Relaxed structures from a DFT study of Cd on Zn's site at the threading screw (c-type) dislocation in ZnO (P63mc)

They can include metastable forms and reference structures, such as a clean host or a free molecule. Learned potentials proposed many of the starting structures, and made any amorphous part.

The defect in the dipole's cell (CdO336Zn335, charge +1, net moment 0.2 μB), relaxed in r2SCAN:
672
Lattice="17.7143 -19.567 2.6031 20.9673 19.567 -2.603 0 0 10.4225" pbc="T T T"
O 27.649 12.127 -1.483
O 18.048 12.107 -1.396
O 16.462 14.874 -1.388
O 21.235 12.128 -1.261
O 24.447 12.132 -1.292
Zn 14.757 10.244 -1.072
O 19.618 14.961 -1.143
O 22.838 14.953 -1.091
Zn 16.396 7.483 -0.861
Zn 27.696 10.246 -0.907
Zn 16.379 12.987 -0.85
Zn 26.083 7.443 -0.777
Zn 18.006 10.237 -0.794
O 21.215 17.763 -0.813
Zn 19.612 7.439 -0.674
Zn 21.229 10.246 -0.677
Zn 24.464 10.249 -0.714
Zn 26.088 13.044 -0.697
Zn 17.991 4.654 -0.587
Zn 22.852 7.444 -0.646
Zn 22.845 13.045 -0.588
Zn 19.608 13.052 -0.641
Zn 24.484 4.643 -0.544
Zn 21.232 4.654 -0.489
Zn 17.964 15.834 -0.517
Zn 21.219 15.834 -0.385
Zn 19.621 1.881 -0.245
Zn 22.863 1.874 -0.239
O 35.624 1.864 -0.22
O 5.123 4.648 -0.103
Zn 1.871 0.9 0.114
Zn 5.112 0.891 0.108
O 32.316 1.868 0.118
O 8.302 4.769 0.091
Zn 14.589 -0.885 0.184
Zn 27.591 -0.855 0.205
Zn 8.312 0.846 0.204
Zn 37.3 0.893 0.173
O 9.772 2.126 0.183
Zn 33.978 0.869 0.326
O 34.038 4.657 0.263
O 9.989 7.454 0.417
Zn 16.344 -3.66 0.517
Zn 26.04 -3.672 0.528
Zn 6.723 3.665 0.509
O 11.453 -4.641 0.625
O 11.644 4.646 0.607
O 11.593 10.252 0.559
O 30.963 -4.653 0.676
O 30.821 4.659 0.73
Zn 30.821 -1.544 0.751
Zn 11.539 1.546 0.763
O 13.214 7.466 0.783
Zn 27.599 -6.587 0.931
Zn 13.127 -3.583 0.861
Zn 9.826 3.926 0.936
Zn 8.278 6.577 0.859
O 29.244 7.453 0.927
O 14.811 10.276 0.909
Zn 29.144 -3.944 0.969
Zn 32.493 3.602 0.983
O 8.28 -4.61 1.101
O 13.438 1.999 1.086
O 14.833 4.697 1.134
O 16.427 7.472 1.117
O 27.632 10.247 1.071
O 16.405 13.107 1.122
O 32.731 -1.979 1.218
O 9.956 -1.715 1.218
O 29.235 1.795 1.24
O 27.613 4.64 1.178
Zn 11.539 6.529 1.218
O 26.024 7.447 1.2
O 18.022 10.282 1.183
Zn 11.566 -6.495 1.25
Zn 30.863 -6.528 1.316
O 19.613 7.44 1.304
O 22.825 7.445 1.333
O 21.221 10.271 1.302
O 24.428 10.275 1.265
O 19.618 13.106 1.337
O 26.038 13.093 1.284
Zn 9.951 -9.317 1.391
O 5.098 -4.613 1.414
O 17.992 4.612 1.393
O 24.433 4.621 1.439
Zn 30.925 6.513 1.368
Zn 13.141 9.34 1.379
O 22.825 13.089 1.389
Zn 9.972 -3.694 1.522
O 21.211 4.619 1.492
Zn 29.304 9.321 1.547
Zn 14.737 12.141 1.541
O 17.988 15.925 1.458
Zn 8.348 -6.51 1.622
O 6.709 -1.81 1.591
O 26.029 1.822 1.616
Zn 29.31 3.755 1.601
O 21.211 15.895 1.591
Zn 32.475 -3.846 1.722
O 16.348 1.771 1.659
O 19.584 1.808 1.736
O 22.82 1.813 1.742
Zn 13.148 3.836 1.658
Zn 27.689 6.534 1.719
Zn 14.757 6.59 1.65
Zn 16.368 9.351 1.699
O 3.492 -1.808 1.754
O 35.683 -1.776 1.76
Zn 26.06 9.317 1.807
Zn 17.975 12.142 1.834
Zn 27.664 12.084 1.757
Zn 16.295 14.968 1.814
Zn 17.974 6.521 1.897
Zn 19.597 9.323 1.888
Zn 22.833 9.325 1.927
Zn 24.45 12.124 1.94
Zn 6.755 -3.742 2.015
Zn 16.336 3.726 1.991
Zn 21.214 6.525 2.003
Zn 24.452 6.525 1.951
Zn 21.208 12.126 1.969
O 17.914 -0.991 2.076
O 21.18 -0.978 2.06
O 24.419 -0.981 2.087
O 1.868 0.98 2.097
O 5.134 0.984 2.096
Zn 26.082 3.749 2.055
Zn 19.566 14.93 2.09
Zn 22.825 14.911 2.14
Zn 3.502 -3.735 2.184
O 14.553 -1.045 2.216
O 27.578 -0.994 2.191
Zn 30.438 0.797 2.241
O 8.361 1.013 2.204
O 37.28 0.989 2.156
Zn 19.583 3.735 2.169
Zn 22.831 3.737 2.183
Zn 8.254 -0.924 2.293
Zn 11.052 -0.638 2.271
Zn 27.585 0.943 2.313
Zn 14.633 0.961 2.287
O 33.94 1.019 2.346
O 19.569 -3.754 2.355
O 22.82 -3.756 2.371
Zn 33.972 -0.993 2.439
Zn 17.958 0.948 2.447
Zn 21.189 17.692 2.407
O 19.582 -14.919 2.451
O 21.199 -6.532 2.546
O 16.318 -3.751 2.496
O 26.068 -3.761 2.521
Zn 1.878 -0.951 2.507
Zn 5.117 -0.957 2.454
Zn 37.307 -0.952 2.526
Zn 21.201 0.951 2.474
Zn 24.437 0.957 2.453
O 6.753 3.756 2.499
O 16.316 -14.92 2.555
O 17.96 -12.135 2.639
O 21.206 -12.125 2.604
O 19.584 -9.329 2.637
O 17.962 -6.53 2.605
O 24.447 -6.542 2.643
O 30.641 -1.035 2.555
O 24.422 -12.086 2.722
O 22.816 -9.314 2.667
O 11.544 1.12 2.702
O 14.72 -12.115 2.833
O 16.351 -9.338 2.759
O 14.724 -6.568 2.817
O 13.076 -3.791 2.85
Zn 16.287 -1.806 2.847
Zn 19.553 -1.831 2.788
Zn 22.79 -1.833 2.804
Zn 3.498 1.826 2.818
O 8.35 6.567 2.835
O 26.068 -9.342 2.855
O 27.669 -6.571 2.908
O 29.261 -3.853 2.924
Zn 25.973 -1.834 2.937
Zn 6.718 1.827 2.923
O 9.952 3.849 2.886
Zn 17.969 -15.885 3.033
Zn 21.203 -15.89 3.004
O 13.105 -9.316 3.026
Zn 35.666 1.799 2.957
O 32.438 3.77 2.975
O 9.992 9.321 3.014
O 11.478 -12.109 3.143
Zn 17.969 -4.624 3.114
Zn 21.189 -4.629 3.051
Zn 24.409 -4.636 3.131
Zn 5.099 4.631 3.119
Zn 14.74 -15.905 3.218
Zn 19.593 -13.087 3.191
Zn 22.806 -13.087 3.235
Zn 19.591 -7.448 3.223
Zn 22.799 -7.435 3.248
O 11.492 -6.505 3.231
Zn 29.014 -1.925 3.168
Zn 9.82 1.922 3.235
O 11.602 6.499 3.2
Zn 16.368 -13.09 3.303
Zn 17.991 -10.278 3.305
Zn 21.198 -10.267 3.264
O 30.915 -6.506 3.298
Zn 14.773 -4.671 3.317
O 30.852 6.505 3.35
Zn 24.395 -10.238 3.383
O 9.886 -9.308 3.37
Zn 16.392 -7.461 3.35
Zn 25.999 -7.466 3.435
Zn 27.563 -4.685 3.439
Zn 13.192 -1.931 3.412
Zn 8.253 4.684 3.398
Zn 34.139 4.665 3.427
O 13.209 9.297 3.358
Zn 14.772 -10.257 3.496
O 9.769 -3.835 3.492
Zn 32.591 1.91 3.531
O 29.248 9.313 3.527
O 14.819 12.117 3.518
Zn 13.151 -13.067 3.559
Zn 27.639 -10.243 3.639
O 8.251 -6.545 3.602
O 13.143 3.59 3.626
O 29.164 3.791 3.583
O 14.791 6.462 3.625
Zn 9.926 7.452 3.636
Zn 13.169 -7.449 3.652
Zn 29.238 -7.44 3.746
O 32.466 -3.643 3.665
O 27.619 6.534 3.7
O 16.412 9.29 3.676
O 27.632 12.11 3.735
Zn 11.557 -10.256 3.807
Zn 11.547 -4.623 3.825
O 26.026 9.318 3.786
Zn 11.543 10.265 3.793
O 18.028 12.117 3.81
O 16.437 14.956 3.792
Zn 30.801 -4.647 3.92
Zn 11.478 4.647 3.861
Zn 30.92 4.627 3.937
O 18.004 6.465 3.875
O 24.43 6.475 3.932
O 19.623 9.291 3.865
O 22.832 9.302 3.906
O 21.23 12.125 3.95
O 24.441 12.141 3.919
Zn 9.951 -7.453 4.019
O 6.679 -3.647 4.005
O 11.345 -1.366 3.984
O 16.374 3.646 3.969
O 26.04 3.644 4.043
O 21.221 6.479 3.981
Zn 13.126 7.447 4.03
O 30.778 1.206 4.072
O 19.596 3.675 4.147
Zn 29.308 7.448 4.144
Zn 14.753 10.251 4.141
O 19.621 14.947 4.073
O 22.844 14.954 4.12
O 3.463 -3.673 4.163
O 22.82 3.671 4.162
O 8.18 -0.794 4.272
O 14.616 0.84 4.286
O 27.565 0.789 4.298
Zn 12.785 1.736 4.347
Zn 14.695 4.616 4.329
Zn 16.354 7.437 4.345
Zn 27.686 10.23 4.313
Zn 16.368 13.055 4.313
Zn 8.271 -4.764 4.381
Zn 9.555 -2.144 4.36
O 5.057 -0.877 4.433
O 33.974 -0.81 4.435
O 17.94 0.89 4.424
O 24.418 0.873 4.434
Zn 28.992 2.074 4.416
Zn 27.644 4.731 4.439
Zn 26.051 7.47 4.441
Zn 17.982 10.24 4.405
O 21.239 17.758 4.389
Cd 31.796 -1.585 4.494
O 1.845 -0.89 4.486
O 37.279 -0.885 4.501
O 21.193 0.891 4.453
Zn 19.589 7.437 4.532
Zn 21.215 10.242 4.533
Zn 24.448 10.26 4.499
Zn 26.082 13.054 4.516
Zn 5.099 -4.653 4.639
Zn 17.944 4.64 4.626
Zn 22.832 7.447 4.566
Zn 19.599 13.039 4.569
Zn 22.838 13.047 4.623
Zn 24.45 4.648 4.666
Zn 21.204 4.654 4.721
Zn 17.973 15.824 4.689
O 16.348 -1.874 4.835
O 19.596 -1.875 4.77
O 22.862 -1.879 4.785
O 3.522 1.873 4.8
Zn 16.248 1.858 4.791
Zn 21.224 15.831 4.818
Zn 6.671 -1.873 4.914
O 26.167 -1.872 4.919
Zn 35.587 -1.852 4.892
O 6.819 1.861 4.907
Zn 26.035 1.863 4.924
O 35.694 1.888 4.946
O 17.96 -15.813 5.013
O 21.214 -15.818 4.985
O 21.22 -4.651 5.031
Zn 3.465 -1.88 4.991
Zn 19.559 1.875 4.958
Zn 22.811 1.874 4.977
O 24.489 -4.652 5.115
O 17.965 -4.648 5.094
O 29.51 -1.906 5.114
O 5.153 4.64 5.101
O 14.709 -15.823 5.196
O 19.596 -13.039 5.169
O 22.835 -13.031 5.215
O 21.217 -10.238 5.243
O 19.596 -7.445 5.202
O 22.843 -7.434 5.228
O 10.148 1.88 5.163
O 16.346 -13.039 5.281
O 17.984 -10.259 5.282
O 16.38 -7.483 5.328
O 14.789 -4.768 5.297
Zn 17.981 -0.888 5.298
Zn 21.223 -0.9 5.291
Zn 24.484 -0.898 5.324
Zn 1.892 0.899 5.325
Zn 5.15 0.892 5.324
Zn 17.962 -17.737 5.447
O 24.452 -10.226 5.36
O 26.089 -7.451 5.411
O 27.749 -4.657 5.41
O 13.325 -2.124 5.387
Zn 27.841 -0.899 5.413
Zn 14.782 -0.843 5.403
Zn 8.491 0.887 5.409
Zn 37.333 0.89 5.378
O 8.409 4.649 5.367
O 34.14 4.781 5.407
O 13.111 -13.005 5.534
O 14.732 -10.232 5.474
Zn 34.142 0.853 5.545
O 32.668 2.138 5.514
O 13.102 -7.452 5.635
Zn 19.601 -3.677 5.589
Zn 22.837 -3.685 5.6
O 10.003 7.444 5.615
Zn 19.594 -14.941 5.682
O 29.343 -7.448 5.726
Zn 16.368 -3.662 5.708
Zn 6.744 3.662 5.74
Zn 16.367 -14.946 5.79
Zn 21.204 -12.118 5.836
O 11.496 -10.252 5.788
Zn 17.996 -6.479 5.832
Zn 21.21 -6.48 5.781
O 11.448 -4.639 5.822
Zn 26.072 -3.673 5.76
O 11.633 4.645 5.833
O 11.598 10.244 5.772
Zn 17.994 -12.137 5.872
Zn 19.601 -9.301 5.87
Zn 22.809 -9.286 5.905
Zn 24.438 -6.479 5.88
O 30.995 -4.622 5.91
O 30.806 4.651 5.933
Zn 24.398 -12.096 5.969
Zn 16.404 -9.332 5.993
O 9.879 -7.455 6.002
Zn 11.555 -1.539 5.965
O 13.203 7.442 6.006
Zn 14.785 -12.113 6.053
Zn 26.037 -9.306 6.087
Zn 14.814 -6.574 6.069
Zn 27.662 -6.496 6.128
Zn 13.268 -3.921 6.142
Zn 29.298 -3.606 6.109
Zn 30.93 1.582 6.114
Zn 9.96 3.589 6.076
Zn 8.332 6.494 6.053
O 29.234 7.476 6.126
O 14.811 10.249 6.119
Zn 13.167 -9.322 6.256
O 9.656 -1.99 6.306
Zn 32.63 3.941 6.27
O 14.813 4.615 6.302
O 16.412 7.437 6.322
O 27.647 10.289 6.292
O 16.459 13.001 6.293
Zn 11.564 -12.125 6.386
Zn 11.555 -6.521 6.434
O 8.26 -4.688 6.357
O 13.139 1.725 6.415
O 29.035 1.981 6.371
O 27.606 4.694 6.418
O 26.02 7.475 6.419
O 18.035 10.231 6.382
Zn 30.863 -6.481 6.547
Zn 11.524 6.501 6.454
O 19.621 7.424 6.511
O 22.832 7.44 6.545
O 21.232 10.263 6.513
O 24.434 10.285 6.477
O 26.057 13.109 6.495
Zn 9.954 -9.328 6.599
O 5.098 -4.603 6.619
O 17.996 4.614 6.609
O 24.445 4.61 6.646
Zn 30.908 6.535 6.557
Zn 13.141 9.318 6.587
O 19.635 13.086 6.55
O 22.841 13.091 6.601
O 32.541 -1.69 6.701
Zn 13.12 3.703 6.723
O 21.225 4.612 6.702
Zn 14.755 12.116 6.733
O 18.039 15.917 6.68
Zn 32.476 -3.683 6.844
O 16.383 1.813 6.787
Zn 14.744 6.514 6.823
Zn 29.31 9.341 6.76
O 21.248 15.895 6.797
Zn 8.337 -6.58 6.872
Zn 9.946 -3.827 6.876
O 6.744 -1.765 6.887
O 35.754 -1.81 6.887
O 19.601 1.809 6.94
O 26.089 1.767 6.9
Zn 29.283 3.837 6.948
Zn 16.367 9.318 6.898
O 3.506 -1.803 6.972
O 22.846 1.802 6.959
Zn 27.683 6.584 6.957
Zn 26.074 9.348 7.023
Zn 18.02 12.073 7.048
Zn 17.975 6.522 7.105
Zn 19.616 9.302 7.099
Zn 22.847 9.321 7.138
Zn 16.466 14.78 7.065
Zn 6.755 -3.72 7.216
Zn 16.338 3.745 7.212
Zn 21.224 6.517 7.213
Zn 24.461 6.518 7.161
Zn 21.233 12.116 7.182
Zn 24.473 12.136 7.151
O 17.958 -0.982 7.286
O 21.225 -0.981 7.273
O 24.5 -0.997 7.304
O 1.889 0.982 7.309
O 5.164 0.996 7.308
Zn 26.093 3.72 7.254
Zn 19.624 14.908 7.299
O 17.972 -17.689 7.43
Zn 3.506 -3.731 7.4
O 27.872 -1.064 7.435
O 14.734 -1.005 7.403
O 8.526 1.048 7.442
O 37.306 0.987 7.367
Zn 19.592 3.735 7.374
Zn 22.844 3.729 7.397
Zn 22.862 14.913 7.351
Zn 8.46 -0.958 7.512
Zn 12.03 0.66 7.466
Zn 14.835 0.932 7.489
Zn 27.785 0.942 7.53
O 34.072 1.025 7.546
O 22.848 -3.761 7.579
O 19.595 -3.749 7.569
Zn 34.236 -0.919 7.634
Zn 17.975 0.96 7.644
Zn 21.265 17.685 7.629
O 19.603 -14.918 7.662
O 26.101 -3.766 7.737
O 16.341 -3.75 7.698
Zn 37.347 -0.955 7.724
Zn 1.891 -0.949 7.719
Zn 5.133 -0.944 7.679
Zn 31.468 -0.551 7.687
Zn 24.466 0.943 7.677
Zn 21.216 0.95 7.684
O 6.766 3.753 7.719
O 16.348 -14.908 7.77
O 21.226 -12.13 7.816
O 19.597 -9.329 7.849
O 17.977 -6.529 7.812
O 21.215 -6.535 7.759
O 17.98 -12.128 7.851
O 24.464 -12.13 7.944
O 22.835 -9.328 7.882
O 24.46 -6.538 7.858
O 11.554 -1.103 7.897
O 14.76 -12.068 8.031
O 16.37 -9.322 7.97
O 14.746 -6.556 8.046
Zn 19.596 -1.825 8.002
Zn 22.848 -1.836 8.005
Zn 3.523 1.831 8.025
O 8.362 6.568 8.029
O 26.076 -9.348 8.063
O 27.694 -6.581 8.101
O 13.142 -3.839 8.093
O 29.343 -3.815 8.097
Zn 16.375 -1.821 8.119
Zn 26.121 -1.82 8.072
O 30.89 1.166 8.081
Zn 6.795 1.808 8.074
O 10.012 3.793 8.066
Zn 17.989 -15.885 8.245
Zn 21.225 -15.889 8.214
O 13.109 -9.305 8.236
Zn 35.737 1.836 8.22
O 32.495 3.856 8.221
O 9.981 9.312 8.224
Zn 17.995 -4.625 8.315
Zn 21.215 -4.63 8.262
Zn 5.114 4.62 8.34
Zn 14.761 -15.889 8.409
Zn 19.607 -13.087 8.403
Zn 22.824 -13.096 8.449
O 11.487 -12.096 8.369
Zn 19.605 -7.447 8.433
O 11.492 -6.486 8.416
Zn 24.441 -4.628 8.354
Zn 13.273 -1.912 8.429
O 11.599 6.508 8.435
Zn 16.384 -13.077 8.51
Zn 18.003 -10.274 8.519
Zn 21.211 -10.27 8.475
Zn 22.817 -7.443 8.458
O 30.927 -6.514 8.528
Zn 8.314 4.671 8.534
O 30.847 6.509 8.537
Zn 24.417 -10.268 8.587
O 9.888 -9.281 8.58
Zn 16.415 -7.454 8.577
Zn 26.021 -7.465 8.631
Zn 14.841 -4.673 8.604
Zn 27.639 -4.681 8.578
Zn 29.21 -1.956 8.639
Zn 9.89 1.933 8.628
Zn 32.638 1.948 8.614
O 13.208 9.308 8.568
Zn 14.788 -10.223 8.712
O 13.318 3.836 8.694
Zn 34.203 4.691 8.717
O 29.251 9.307 8.738
O 14.83 12.108 8.718
Zn 13.203 -12.98 8.785
Zn 27.642 -10.259 8.845
O 8.304 -6.45 8.846
O 32.665 -3.861 8.813
O 9.953 -3.576 8.844
O 14.84 6.547 8.804
Zn 13.17 -7.435 8.853
O 29.283 3.623 8.915
O 27.655 6.476 8.932
Zn 9.921 7.446 8.857
O 16.431 9.32 8.879
Zn 11.556 -10.235 9.021
Zn 29.248 -7.446 8.959
Zn 11.542 4.628 9.033
O 26.044 9.302 9
Zn 11.534 10.246 9.002
Zn 11.617 -4.635 9.075
Zn 30.874 -4.629 9.101
O 18.022 6.476 9.087
O 24.445 6.471 9.14
O 19.639 9.289 9.078
O 22.841 9.301 9.117
O 6.721 -3.64 9.194
O 11.737 1.358 9.193
O 16.41 3.649 9.202
O 26.063 3.649 9.232
Zn 30.959 4.656 9.181
O 21.237 6.478 9.192
Zn 13.141 7.454 9.222
Zn 9.97 -7.431 9.252
O 31.066 -1.441 9.281
O 3.5 -3.671 9.378
O 19.626 3.675 9.353
O 22.845 3.673 9.375
Zn 29.318 7.446 9.372
O 8.484 -0.836 9.511
O 14.903 0.796 9.47
O 27.783 0.826 9.528
Zn 6.741 -7.424 9.566
Zn 8.404 -4.604 9.55
Zn 10.319 -1.728 9.576
O 34.249 -0.808 9.608
O 18.027 0.879 9.623
Zn 29.57 1.771 9.62
Zn 13.527 2.144 9.564
Zn 27.724 4.632 9.625
Zn 14.818 4.764 9.581
Zn 32.902 -2.183 9.697
O 1.906 -0.891 9.698
O 5.157 -0.886 9.655
O 37.375 -0.878 9.704
O 21.239 0.891 9.663
O 24.482 0.884 9.654
Zn 5.153 -4.635 9.853
Zn 6.85 -1.852 10.017
O 19.555 -1.875 9.983
O 22.81 -1.885 9.986
O 3.495 1.875 10.007
Zn 26.159 1.858 10.046
O 16.261 -1.86 10.104
O 26.039 -1.895 10.055
O 6.745 1.876 10.063
Zn 16.414 1.875 10.109
O 17.972 -15.813 10.226
O 21.224 -15.813 10.193
O 21.193 -4.652 10.242
Zn 3.541 -1.874 10.194
Zn 35.779 -1.885 10.212
O 24.448 -4.661 10.334
O 17.93 -4.641 10.298
O 14.723 -15.805 10.399
O 19.592 -13.033 10.381
O 22.831 -13.042 10.427
O 19.574 -7.439 10.413
O 22.82 -7.442 10.436
O 12.929 -1.877 10.357
O 16.348 -13.026 10.491
O 17.966 -10.24 10.497
O 21.204 -10.24 10.454
Zn 17.932 -0.89 10.515
Zn 21.186 -0.9 10.5
Zn 24.416 -0.896 10.523
O 24.433 -10.246 10.563
O 26.039 -7.5 10.609
O 16.336 -7.437 10.552
O 27.618 -4.789 10.559
O 14.675 -4.645 10.573
O 29.031 -2.158 10.608
Zn 17.987 -17.735 10.661
O 14.728 -10.219 10.689
O 13.128 -12.997 10.761
O 13.084 -7.441 10.832
Zn 19.575 -3.678 10.798
Zn 22.808 -3.684 10.812
Zn 19.606 -14.936 10.893
O 29.317 -7.463 10.944
Zn 16.386 -14.93 10.994
Zn 21.206 -12.121 11.047
O 11.494 -10.243 10.998
Zn 21.194 -6.481 10.99
Zn 17.994 -12.121 11.083
Zn 19.593 -9.297 11.081
Zn 22.801 -9.294 11.111
Zn 17.979 -6.47 11.05
Zn 24.417 -6.489 11.083
Zn 24.404 -12.118 11.167
Zn 16.389 -9.295 11.206
O 9.888 -7.442 11.228
Zn 14.799 -12.092 11.279
Zn 26.014 -9.343 11.298
Zn 14.756 -6.489 11.265
Zn 13.162 -9.302 11.469
Zn 11.56 -12.118 11.586
O 17.947 -17.69 12.643
